a-InGaZnO4 (cooling rate 3 K/ps), In atom (with a share of the trapped electrons; neighbours O at 2.18, 2.29, 2.35 and 2.51 Å; nearest metal Zn at 2.63 Å; 2.6 Å from the defect) at interstitial H (charge -1; as a hydroxyl; nearest metals Zn at 2.5 Å, In at 2.5 Å, Zn at 2.5 Å, In at 2.6 Å and Zn at 2.6 Å) / LAK ΔSCF on r2SCAN geometries (remark: not checked against measurements; a learned potential made the glass; it may ionize in a larger cell; metals trap two of the electrons, and in HSE06 such forms are almost never as stable as charge +1; includes a lasting rearrangement of the glass; without the cell's charged background, about 0.2 eV higher per unit of positive charge) / In 3d chemical shift in binding energy, referenced to the average of all In sites in the defect-free film: -0.35 eV
amorphous phase of In-Ga-Zn-O with 3:2:1 cation stoichiometry, In atom (neighbours O at 2.05, 2.07, 2.14, 2.16 and 2.28 Å; nearest metal Ga at 2.85 Å; 2.43 Å from the defect) at an O vacancy (charge +2; the missing O was bonded to 4 In; nearest metals In at 2.4 Å, In at 2.4 Å, In at 2.6 Å, In at 2.7 Å and Ga at 3.3 Å) / HSE06 ΔSCF on r2SCAN geometries (remark: not checked against measurements; a learned potential made the glass; includes a lasting rearrangement of the glass; without the cell's charged background, about 0.2 eV higher per unit of positive charge) / In 3d chemical shift in binding energy, referenced to the average of all In sites in the defect-free film: 0.45 eV
amorphous oxide of In and Ga in the atomic ratio 1:1, In atom (with a share of the trapped electrons; neighbours O at 2.09, 2.11 and 2.14 Å; nearest metal In at 2.76 Å; 1.99 Å from the defect) at an O vacancy with one H 3.4 Å away (charge -1; as H on metal; the missing O was bonded to 3 In and 1 Ga; the metals nearest to the vacant site are In at 1.5 Å, In at 2.0 Å, Ga at 2.2 Å, In at 3.3 Å and Ga at 3.6 Å) / LAK ΔSCF on r2SCAN geometries (remark: not checked against measurements; a learned potential made the glass; metals trap two of the electrons, and in HSE06 such forms are almost never as stable as charge +1; without the cell's charged background, about 0.2 eV higher per unit of positive charge) / In 3d chemical shift in binding energy, referenced to the average of all In sites in the defect-free film: -0.29 eV
amorphous oxide of In and Zn in the atomic ratio 2:1, In atom (with a share of the trapped electrons; neighbours O at 2.12, 2.15, 2.18 and 2.22 Å; nearest metal In at 2.78 Å; 1.96 Å from the defect) at an O vacancy (charge 0; the missing O was bonded to 3 In; nearest metals In at 1.9 Å, In at 2.0 Å, In at 2.5 Å, Zn at 3.0 Å and Zn at 3.1 Å) / LAK ΔSCF on r2SCAN geometries (remark: not checked against measurements; a learned potential made the glass) / In 3d chemical shift in binding energy, referenced to the average of all In sites in the defect-free film: -0.59 eV
amorphous oxide of In and Zn in the atomic ratio 1:2, In atom (neighbours O at 2.11, 2.11, 2.18, 2.18, 2.19 and 2.27 Å; nearest metal Zn at 3.10 Å), defect-free, melt-quenched sample 3 / LAK ΔSCF on r2SCAN geometries (remark: not checked against measurements; a learned potential made the glass) / In 3d chemical shift in binding energy, referenced to the average of all In sites in the defect-free film: -0.50 eV
amorphous phase of In-Ga-Zn-O with 5:1:6 cation stoichiometry, In atom (neighbours O at 2.03, 2.03 and 2.10 Å; H at 1.73 Å; nearest metal Zn at 3.25 Å; 1.73 Å from the defect) at an O vacancy holding one H (charge +1; as H on metal; the missing O was bonded to 2 In and 2 Zn; nearest metals Zn at 2.0 Å, In at 2.1 Å, In at 2.1 Å, Ga at 3.7 Å and Ga at 3.7 Å) / HSE06 ΔSCF on r2SCAN geometries (remark: not checked against measurements; a learned potential made the glass; includes a lasting rearrangement of the glass; without the cell's charged background, about 0.2 eV higher per unit of positive charge) / In 3d chemical shift in binding energy, referenced to the average of all In sites in the defect-free film: 0.01 eV
amorphous oxide of In and Zn in the atomic ratio 1:1, In atom (with a share of the trapped electrons; neighbours O at 2.13, 2.16 and 2.22 Å; nearest metal In at 3.09 Å; 1.66 Å from the defect) at an O vacancy (charge 0; the missing O was bonded to 2 In and 2 Zn; nearest metals In at 1.7 Å, In at 2.0 Å, Zn at 2.1 Å, Zn at 2.5 Å and In at 3.6 Å) / LAK ΔSCF on r2SCAN geometries (remark: not checked against measurements; a learned potential made the glass) / In 3d chemical shift in binding energy, referenced to the average of all In sites in the defect-free film: -0.27 eV
ZB indium(III) phosphide, substitutional Se on the P site (Se_P), charge +1, atom: In with 3 P at 2.53 Å and 1 Se at 2.72 Å, 2.7 Å from the defect / r2SCAN ΔSCF (remark: such values missed their lab check, which had only other elements; one k-point can split like atoms by about 0.3 eV) / E_B(In 3d) − E_B(In 3d, perfect crystal): 0.54 eV / initial-state In 3d binding-energy shift with respect to the pristine crystal: 0.50 eV / final-state relaxation contribution to the In 3d BE shift from the perfect-lattice value: 0.04 eV